Formula & Symmetry & Case & Theory & Remark & Result \\
\hline
SrRuCuO5 & C2/c & neutral ruthenium-on-copper antisite defect (Ru_Cu), 32-atom supercell, elemental reference states & r²SCAN & - & E_form -1.49 eV \\
PtNiAl2 (110) surface & Fm-3m & slab thickness = 10.5 Å & MACE-MPA-0 (machine-learned potential) & - & specific surface energy 1.12 J/m² \\
YRhBC & P4/nmm & nitrogen substitutional on carbon (N_C), site fraction 1/8 & TM & - & density of electronic states g(E) within roughly 0.4 eV on either side of the Fermi level 0.408 states/eV per atom \\
β-Ge3N4 & P63/m & Mg substituting for Ge, 1 in 12 & Hartree-Fock & doubtful: the cell isn't fully relaxed & calculated widest gap in the density of states around EF 5.527 eV; calculated energy gap between occupied and unoccupied states 5.527 eV \\
LaTa2Ir2 & I4/mmm & nickel substitutional on iridium (Ni_Ir), x_Ni = 10% & OFR2 & - & density of electronic states g(E) within roughly 0.4 eV on either side of the Fermi level 0.668 states/eV per atom \\
SnGeSi14 & R3m & neutral Si vacancy (site 7 of 14), 48-atom cell & r²SCAN & - & average nearest-neighbor outward relaxation at the defect site -0.252 Å; maximum displacement of a host atom from its unrelaxed position 0.495 Å \\
HfZrBiSb (11-20) surface & P-3m1 & slab thickness = 4.1 Å & r²SCAN & - & average nearest-neighbor distance 2.868 Å; slab thickness d between the centres of the outermost atoms 3.186 Å; closest atom–atom distance 2.844 Å \\
K4InBrCl4 & Cm & - & vdW-DF2 & doubtful: it includes the strain energy of another functional's geometry & enthalpy of mixing ΔH_mix from the I4/m end members K4InBr5 and K4InCl5 4.049 meV/atom \\
WVO4 (100) surface & P-42_1m & slab thickness = 9.4 Å & HSE06 & doubtful & calculated energy band gap 0.79 eV \\
Sc4AsTe3 & I4/mmm & - & PET-MAD-S 1.6 (machine-learned potential) & - & Voigt–Reuss–Hill shear modulus 32.95 GPa; aggregate Young's modulus Y (VRH) 84.47 GPa; second-order elastic constant C11 159.1 GPa; second-order elastic constant C12 23.77 GPa; second-order elastic constant C13 26.52 GPa; second-order elastic constant C33 114.8 GPa \\
Hf5Ru4Ni & P4/mmm & (101) surface, 12.5 Å film & HSE06 & - & work function Φ 3.64 eV \\
Hf3Zr2CN4 & I4/mmm & - & r²SCAN & - & density of electronic states g(E) within roughly 0.2 eV on either side of the Fermi level 0.267 states/eV per atom \\
PtPd3Bi8 & R-3 & neutral bismuth interstitial (Bi_i), 24-atom simulation cell & r²SCAN & doubtful: the cells may differ in a second way, such as a distortion that only some of them made, so their differences needn't come from the stated change & density of electronic states g(E) within roughly 0.4 eV on either side of the Fermi level 0.457 states/eV per atom \\
Zr2TaFe & - & (110) film, about 9 Å thick, with Mn for the outermost Fe & PBEsol & - & calculated energy band gap 0.00 eV \\
Mg2Zn3S5 (100) surface & I-4m2 & slab thickness = 7.7 Å & r2SCAN+D3(BJ) & - & specific surface energy 0.73 J/m² \\
Ba2NiSbO6 & Fm-3m & - & LDA & - & density of electronic states g(E) within roughly 0.4 eV on either side of the Fermi level 0.455 states/eV per atom \\
ScNiAlN (100) surface & P4/nmm & slab thickness = 5.0 Å & r²SCAN & - & density of electronic states g(E) within roughly 0.2 eV on either side of the Fermi level 0.790 states/eV per atom \\
Mg2CdSc6In3 & C2/m & - & HSE06 & - & average volume per atom 22.4 Å³/atom \\
BeZnSn2As4 & I-42m & neutral Sn vacancy, 32-atom cell, from the pure elements & HSE06 & doubtful: it includes the strain energy of another functional's geometry & E_form 4.49 eV \\
Pd4Ag3AuZn2 & Amm2 & - & r²SCAN & - & D_calc 11.57 g/cm^3; average nearest-neighbor distance 2.689 Å; a-axis lattice constant 4.152 Å; cell length b 4.155 Å; c 17.93 Å; average distance between Au and its 12 nearest neighbours 2.886 Å \\
TiZrTaSe6 & - & Co substituting for Ti in a sheet, 1 in 4 & PBEsol & - & substitution energy E_sub 3.01 eV \\
Mo2S3Te & P-3m1 & selenium substitutional on tellurium (Se_Te), site fraction 1/6 & r2SCAN+D3(BJ) & - & a-axis lattice constant 3.244 Å; c 25.57 Å; average distance from the impurity site to the 3 nearest atoms 2.516 Å; volume change per atom -0.814 % \\
Mg4La2PtCu (010) surface & Amm2 & slab thickness = 6.5 Å & HSE06 & doubtful: it includes the strain energy of another functional's geometry & specific surface energy 0.97 J/m² \\
La2AgAl7 & P4mm & neutral La vacancy (next to 16 Al), 40-atom cell, from the pure elements & SCAN+rVV10 & doubtful: it includes the strain energy of another functional's geometry & E_form 3.89 eV \\